DFT results

[r2SCAN meta-GGA] CuIn₃Si₂ in #164: calculated density = 5.79 g/cm3, energy relative to competing phases = 109 meV atom⁻¹, atomization energy per atom = 3.33 eV per atom, total DOS at the Fermi energy = 0.27 per eV per atom
[r2SCAN meta-GGA] CaSn(CO₃)₂ in #4: calculated density = 3.64 g/cm3, energy relative to competing phases = 104 meV atom⁻¹, atomization energy per atom = 5.64 eV per atom
[r2SCAN meta-GGA] Pa₂InSb in #139: calculated density = 11.11 g/cm3, energy relative to competing phases = 146 meV atom⁻¹, atomization energy per atom = 4.71 eV per atom, total DOS at the Fermi energy = 0.80 per eV per atom
[r2SCAN+rVV10] YAl3Se6 in R-3m: calculated density = 4.50 g/cm3, energy relative to competing phases = 202 meV atom⁻¹, atomization energy per atom = 4.27 eV per atom, total DOS at the Fermi energy = 0.33 per eV per atom
[r2SCAN+U] Mn₂MoO₄ in #227: calculated density = 5.27 g/cm3, energy relative to competing phases = 126 meV atom⁻¹
[r2SCAN meta-GGA] Lu2ZrO5 in P-1: calculated density = 8.35 g/cm3, energy relative to competing phases = 14 meV atom⁻¹, atomization energy per atom = 7.39 eV per atom
[r2SCAN+U] NiIn₂GeO₆ in #146: calculated density = 6.83 g/cm3, energy relative to competing phases = 78 meV atom⁻¹
[r2SCAN meta-GGA] K₄LiSn₂N₃ in #19: calculated density = 2.67 g/cm3, energy relative to competing phases = 37 meV atom⁻¹, atomization energy per atom = 2.84 eV per atom
[r2SCAN+rVV10] CuSn₂Bi₃ in #143: calculated density = 8.26 g/cm3, energy relative to competing phases = 42 meV atom⁻¹, atomization energy per atom = 3.08 eV per atom, total DOS at the Fermi energy = 0.13 per eV per atom
[r2SCAN+rVV10] HfGe₄Bi₅ in #123: calculated density = 9.18 g/cm3, energy relative to competing phases = 399 meV atom⁻¹, atomization energy per atom = 3.32 eV per atom, total DOS at the Fermi energy = 0.67 per eV per atom
[r2SCAN meta-GGA] Cu₂Zn₂O₃ in #166: calculated density = 5.59 g/cm3, energy relative to competing phases = 181 meV atom⁻¹, atomization energy per atom = 3.72 eV per atom
[r2SCAN+rVV10] Hg₆SiPo₄S₄ in #216: calculated density = 7.95 g/cm3, energy relative to competing phases = 106 meV atom⁻¹, atomization energy per atom = 2.22 eV per atom, total DOS at the Fermi energy = 0.01 per eV per atom